HISS run on C10H10Cl4N2Pt in C2/m, #12, under 1 GPa pressure finished: calculated min. direct gap = 2.601 eV